Computed values

hexagonal Hf$_{8}$Tl$_{3}$Pb$_{3}$B$_{4}$Bi$_{2}$ (#187) by r2SCAN+rVV10 -> mean surface energy of the equilibrium shape 0.67 J/m², share of the equilibrium shape on its main form of face 71 %, flatness of the equilibrium shape 4.53, elongation of the equilibrium shape 1, sphericity of the equilibrium shape 0.63, formation energy of a 5 nm particle -0.288 eV per atom
orthorhombic AlAu(110) surface (#62) by DFT-r2SCAN -> work function 4.44 eV
tetragonal CoTaTi (#107) by DFT-PBEsol (remark: the magnetic order is undecided) -> net magnetic moment 0.00 μB/atom
Mg24HgZn7O32 (Pm-3m) by DFT-r2SCAN -> shear modulus 111 GPa, Young's modulus 273 GPa
cubic ordered Mg$_{0.75}$Zn$_{0.25}$Se (#215) by DFT-HSE06 -> theoretical band gap 3.25 eV
orthorhombic InCo$_{2}$Dy(001) surface (#51) by DFT-r2SCAN (remark: on (001), nearest to In) -> energy of NH3's fragments side by side in r2SCAN -0.85 eV
orthorhombic strontium thiogallate(110) surface (#70) by r2SCAN+rVV10 -> surface energy 0.60 J/m2
tetragonal Ga$_{13}$In$_{2}$Ni$_{12}$Hf (#119) by r2SCAN+rVV10 -> volume 13.8 Å³/atom